## monoclinic Y₃LaO₈ (Cm, No. 8)
r2SCAN0 results
remark: doubtful: it includes the strain energy of another functional's geometry
mixing energy relative to LaO₂ and YO₂ in the Amm2 structure: 5.888 meV atom⁻¹